Calculated properties

hafnium silicate in I4₁/amd, #141, silicon-site bismuth | HSE06 | distance from the Bi atom to its nearest neighbour, O (charge +1): 1.90 Å | displacement of the Bi atom from the lattice site (charge +1): 0.13 Å | distance from the Bi atom to its nearest neighbour, O (charge 0): 2.00 Å | displacement of the Bi atom from the lattice site (charge 0): 0.48 Å | distance from the Bi atom to its nearest neighbour, O (charge -1): 2.08 Å | displacement of the Bi atom from the lattice site (charge -1): 0.61 Å
tetragonal BaTiO3 in P4mm, Bi on Ti's site | HSE06 (remark: the perfect host is probably unstable at 0 K) | distance from the Bi atom to its nearest neighbour, O (charge +1): 2.05 Å | displacement of the Bi atom from the lattice site (charge +1): 0.14 Å | distance from the Bi atom to its nearest neighbour, O (charge -1): 2.22 Å | displacement of the Bi atom from the lattice site (charge -1): 0.07 Å